First-principles data

PBEsol+D3(BJ) run on In3S4 in I41/amd, Cd substituting for In (6-fold site), 1 in 12 finished: DOS within ~0.4 eV of EF = 0.278 states/eV per atom
PBEsol run on Pd2AgSb, (110)-oriented slab, about 9 Å thick (on the ordered crystal's own axes), with Au for the outermost Ag finished: WF = 4.94 eV
HSE06 run on SrAu2Ge2 in P4/nmm finished: calculated energy gap = 0.00 eV
r2SCAN+SOC run on PdNiGe in P4/nmm, point defect Ga_Ni, 25% Ga finished: DOS within ~0.4 eV of EF = 0.520 states/eV per atom
PET-OMAD-S (machine-learned potential) run on Ba5S4Te in I4/m finished: compression modulus = 41 GPa
revTPSS run on MgSc2Pt2 in P4/mbm, point defect Pt_i^0, 30-atom cell, from the pure elements (remark: doubtful: it includes the strain energy of another functional's geometry) finished: formation energy E_f = 0.06 eV
WC run on Ca4PtAu in C2/c, (001) surface plane, 10.9 Å film finished: DOS within ~0.2 eV of EF = 0.572 states/eV per atom
PBEsol run on Zn4SSe3 in Cm, (010) surface plane, 7.9 Å film finished: surface energy σ = 0.42 J/m2
PBEsol run on Ni4Au2Sn7 in C2/m, (001) surface plane, 8.2 Å film finished: surface energy σ = 1.13 J/m2
PBEsol run on In2GaAsSb2 in I-4m2 finished: softest optical mode frequency at q = 0 (negative if unstable) = 42.84 cm⁻¹
HSE06 run on Sc3Pt4In in R-3m, (10-10) surface plane, 5.3 Å film (remark: doubtful: it includes the strain energy of another functional's geometry) finished: surface energy σ = 1.36 J/m2
r²SCAN run on NiAs-type NiTe finished: compression modulus = 106 GPa [experimental value: bulk modulus 103 GPa]